{"formula": "LaAs5", "sg": "P21/m", "case": "neutral La monovacancy (V_{La}), 36-atom cell, As-rich", "xc": "mBEEF", "remark": "doubtful: it includes the strain energy of another functional's geometry", "formation energy [eV]": 1.4}
{"formula": "Pb2CdSe2Te", "sg": "P-3m1", "case": "neutral interstitial H atom (H_{i}), 24-atom cell, from the pure elements", "xc": "r2SCAN", "formation energy [eV]": 1.5}
{"formula": "La5Sn3Br", "sg": "P63/mcm", "case": "neutral Sn monovacancy (V_{Sn}), 36-atom cell, from the pure elements", "xc": "HSE06", "remark": "doubtful: it includes the strain energy of another functional's geometry", "formation energy [eV]": 3.4}
{"formula": "ZrRuP", "sg": "P31m", "case": "neutral Zr monovacancy (V_{Zr}), 27-atom cell, from the pure elements", "xc": "PBEsol", "formation energy [eV]": 3.4}
{"formula": "HgZn4S3Se2", "sg": "Imm2", "case": "neutral Zn monovacancy (V_{Zn}) (site 4 of 4), 30-atom cell, from the pure elements", "xc": "PET-OMat-S (machine-learned potential)", "formation energy [eV]": 3.4}
{"formula": "CsSrBiBr6", "sg": "P312", "case": "neutral Br monovacancy (V_{Br}), 27-atom cell, from the pure elements", "xc": "MACE-MPA-0 (machine-learned potential)", "formation energy [eV]": 2.3}
{"formula": "Sc2SiO5", "sg": "I41/amd", "case": "neutral O monovacancy (V_{O}) (4-fold site), 32-atom cell, from the pure elements", "xc": "SevenNet-0 (machine-learned potential)", "formation energy [eV]": 7.1}
{"formula": "MnBi2Te4", "sg": "P-1", "case": "neutral Bi-on-Te antisite (site 3 of 4), 28-atom cell, from the pure elements", "xc": "r2SCAN", "remark": "not the ground state", "formation energy [eV]": 1.1}
{"formula": "Zr5Pb3O", "sg": "P63/mcm", "case": "neutral Zr monovacancy (V_{Zr}) (17-fold site), 36-atom cell, from the pure elements", "xc": "SevenNet-0 (machine-learned potential)", "formation energy [eV]": 1.1}
{"formula": "Ca2BiSbO6", "sg": "R3", "case": "neutral Bi self-interstitial (Bi_{i}), 40-atom cell, from the pure elements", "xc": "LAK", "remark": "doubtful: it includes the strain energy of another functional's geometry", "formation energy [eV]": 6.3}
{"formula": "LaScO3", "sg": "P-6m2", "case": "neutral O monovacancy (V_{O}), 45-atom cell, from the pure elements", "xc": "PBEsol", "formation energy [eV]": 5.5}
{"formula": "MgInBi", "sg": "F-43m", "case": "neutral Bi self-interstitial (Bi_{i}), 24-atom cell, from the pure elements", "xc": "PBEsol", "remark": "doubtful", "formation energy [eV]": 1.2}
{"formula": "Ba2Mg4Sn3Ge", "sg": "P-4m2", "case": "neutral Sn vacancy (4-fold site), 30-atom cell, from the pure elements", "xc": "MACE-MPA-0 (machine-learned potential)", "formation energy [eV]": 0.7}
{"formula": "Ga3AlN3As", "sg": "Pm", "case": "neutral As interstitial, 32-atom cell, from the pure elements", "xc": "r2SCAN+D4", "remark": "doubtful: it includes the strain energy of another functional's geometry", "formation energy [eV]": 4.0}
{"formula": "CaTi4O8", "sg": "R-3m", "case": "neutral O monovacancy (V_{O}) (site 1 of 2), 26-atom cell, from the pure elements", "xc": "HSE06", "remark": "doubtful: it includes the strain energy of another functional's geometry", "formation energy [eV]": 6.0}
{"formula": "SiAs2", "case": "neutral Si monovacancy (V_{Si}) (site 2 of 2) in a sheet, 48-atom cell, As-rich", "xc": "r2SCAN+rVV10", "remark": "doubtful: it includes the strain energy of another functional's geometry", "formation energy [eV]": 2.2}